{"compound": "titanium germanide Ti2Ge", "space_group": "#140", "system": "Al-on-Ge substitution (Al(Ge)), 1 of 8 replaced", "method": "PET-OMat-S (machine-learned potential)", "ΔE_sub [eV]": 1.0}
{"compound": "HfTaNbC3", "space_group": "P4mm", "system": "W substituting for Ta (site 2 of 2), 1 in 8", "method": "SCAN+rVV10", "remark": "doubtful: it includes the strain energy of another functional's geometry", "ΔE_sub [eV]": 1.9}
{"compound": "GaI2", "space_group": "C2/m", "system": "Si substituting for Ga, 1 in 8", "method": "HSE06+D3(BJ)", "remark": "doubtful", "ΔE_sub [eV]": 2.1}
{"compound": "rhombohedral LaGaO3", "space_group": "R-3c", "system": "Y substituting for La, 1 in 6", "method": "PBEsol", "ΔE_sub [eV]": 0.2}
{"compound": "intermetallic AuCuZn2", "space_group": "#59", "system": "Co-on-Cu substitution (Co(Cu)), 1 of 8 replaced", "method": "vdW-DF-C09", "remark": "doubtful: it includes the strain energy of another functional's geometry", "ΔE_sub [eV]": 0.5}
{"compound": "CaSeO4 (calcium selenate)", "space_group": "#64", "system": "F-on-O substitution (F(O)) (site 1 of 3), 1 of 16 replaced", "method": "r2SCAN", "ΔE_sub [eV]": -0.6}
{"compound": "delafossite ScCuO2", "space_group": "R-3m", "system": "Fe substituting for Cu, 1 in 7", "method": "vdW-DF", "remark": "doubtful: it includes the strain energy of another functional's geometry", "ΔE_sub [eV]": 0.6}
{"compound": "Ta4SiSe8", "space_group": "#216", "system": "Bi-on-Si substitution (Bi(Si)), 1 of 4 replaced", "method": "PBEsol", "ΔE_sub [eV]": 0.1}
{"compound": "NaHS (sodium bisulfide)", "space_group": "#160", "system": "P-on-S substitution (P(S)), 1 of 12 replaced", "method": "mBEEF", "remark": "doubtful: it includes the strain energy of another functional's geometry", "ΔE_sub [eV]": 2.9}
{"compound": "intermetallic TiRh4Zn2Al", "space_group": "#123", "system": "Ta-on-Ti substitution (Ta(Ti)), 1 of 4 replaced", "method": "r2SCAN", "ΔE_sub [eV]": 0.5}
{"compound": "MgTa2O6", "space_group": "P42/mnm", "system": "Cd substituting for Ta, 1 in 8", "method": "r2SCAN", "ΔE_sub [eV]": 12.6}
{"compound": "titanium gallium nitride Ti2GaN", "space_group": "#194", "system": "Nb-on-Ga substitution (Nb(Ga)), 1 of 8 replaced", "method": "PBEsol", "ΔE_sub [eV]": 1.5}
{"compound": "zirconium tantalum antimonide Zr5TaSb2", "space_group": "#15", "system": "As-on-Sb substitution (As(Sb)), 1 of 8 replaced", "method": "r2SCAN+SOC", "remark": "doubtful: it includes the strain energy of another functional's geometry", "ΔE_sub [eV]": -0.4}
{"compound": "intermetallic V4MoCr3", "space_group": "#47", "system": "Fe-on-Cr substitution (Fe(Cr)) (14-fold site), 1 of 12 replaced", "method": "PET-OMat-S (machine-learned potential)", "ΔE_sub [eV]": -0.4}
{"compound": "BaLaAu2Zn2", "space_group": "P-3m1", "system": "In substituting for Zn, 1 in 8", "method": "optPBE-vdW", "remark": "doubtful: it includes the strain energy of another functional's geometry", "ΔE_sub [eV]": 0.1}
{"compound": "tiemannite (mercuric selenide)", "system": "Ni-on-Hg substitution (Ni(Hg)), 1 of 16 replaced", "method": "MACE-MPA-0 (machine-learned potential)", "ΔE_sub [eV]": 0.6}
{"compound": "ordered Zr0.5Ti0.5Se2", "space_group": "#10", "system": "Mg-on-Ti substitution (Mg(Ti)), 1 of 4 replaced", "method": "HSE06", "remark": "doubtful: it includes the strain energy of another functional's geometry", "ΔE_sub [eV]": 2.7}
{"compound": "Ba2BiNbO6", "space_group": "C2/m", "system": "Zn substituting for Bi, 1 in 4", "method": "r2SCAN", "ΔE_sub [eV]": 0.0}
{"compound": "B1 indium(III) nitride", "system": "Te-on-In substitution (Te(In)), 1 of 16 replaced", "method": "vdW-DF2", "ΔE_sub [eV]": 1.9}
{"compound": "wolframite-type scandium tantalate", "space_group": "#13", "system": "Cu-on-Sc substitution (Cu(Sc)), 1 of 4 replaced", "method": "PBEsol", "ΔE_sub [eV]": 9.2}
{"compound": "Mg2SiO4 (magnesium orthosilicate)", "space_group": "#36", "system": "Zr-on-Mg substitution (Zr(Mg)) (4-fold site), 1 of 12 replaced", "method": "HSE06", "remark": "doubtful: it includes the strain energy of another functional's geometry", "ΔE_sub [eV]": 3.5}
{"compound": "L12 PtNi3", "space_group": "#221", "system": "Mg-on-Pt substitution (Mg(Pt)), 1 of 8 replaced", "method": "SevenNet-0 (machine-learned potential)", "ΔE_sub [eV]": -0.2}
{"compound": "ordered Hg0.25Zn0.75O", "space_group": "#31", "system": "Al-on-Hg substitution (Al(Hg)), 1 of 4 replaced", "method": "HSE06", "remark": "doubtful: it includes the strain energy of another functional's geometry", "ΔE_sub [eV]": -6.0}
{"compound": "intermetallic Pd2AuGa2", "space_group": "#127", "system": "Zn-on-Au substitution (Zn(Au)), 1 of 6 replaced", "method": "HSE06", "remark": "doubtful: it includes the strain energy of another functional's geometry", "ΔE_sub [eV]": 0.0}
{"compound": "orthorhombic perovskite yttrium indium oxide", "system": "Hg-on-In substitution (Hg(In)), 1 of 8 replaced", "method": "r2SCAN+D3(BJ)", "ΔE_sub [eV]": 5.1}
{"compound": "K2NbSnO6", "space_group": "Fm-3m", "system": "As substituting for Sn, 1 in 4", "method": "PET-OMat-S (machine-learned potential)", "ΔE_sub [eV]": 0.6}
{"compound": "tantalum platinum germanide Ta4Pt5Ge5", "space_group": "#1", "system": "Sn-on-Ge substitution (Sn(Ge)) (9-fold site), 1 of 10 replaced", "method": "vdW-DF3-opt2", "remark": "doubtful: it includes the strain energy of another functional's geometry", "ΔE_sub [eV]": 0.1}
{"compound": "ordered Sn0.25Ge0.5625Si0.1875", "space_group": "#1", "system": "Ga-on-Ge substitution (Ga(Ge)) (site 7 of 9), 1 of 18 replaced", "method": "HSE06", "ΔE_sub [eV]": 0.2}
{"compound": "MgCd5Se4Te2", "space_group": "P3m1", "system": "Bi substituting for Se (site 3 of 4), 1 in 12", "method": "r2SCAN", "ΔE_sub [eV]": 2.8}
{"compound": "NbPt", "space_group": "P4/mmm", "system": "Zr substituting for Nb, 1 in 16", "method": "MACE-MPA-0 (machine-learned potential)", "ΔE_sub [eV]": -0.2}
{"compound": "potassium lithium bismuth oxide KLi6BiO6", "space_group": "#166", "system": "Sb-on-Bi substitution (Sb(Bi)), 1 of 4 replaced", "method": "r2SCAN", "ΔE_sub [eV]": -2.7}
{"compound": "intermetallic TiWMo2Co12", "space_group": "#187", "system": "vanadium-on-Mo substitution, 1 of 6 replaced", "method": "optB88-vdW", "remark": "doubtful: it includes the strain energy of another functional's geometry", "ΔE_sub [eV]": -0.5}